[HSEsol+SOC] Ba2SrS3 (Immm), (010) surface, 9.3 Å film: electron affinity = 1.8 eV
[HSEsol] tetragonal AlIn4P5 (No. 119), (100) facet, d_slab = 4.1 Å: electron affinity = 3.5 eV
[r2SCAN] tetragonal CaRbCl3 (No. 127), (100) facet, d_slab = 3.7 Å: electron affinity = 1.8 eV
[r2SCAN] monoclinic Zn2Fr2Te3 (No. 12), (010) facet, d_slab = 6.7 Å (remark: doubtful: the cell's symmetry or starting geometry may have kept it from a lower structure): electron affinity = 2.2 eV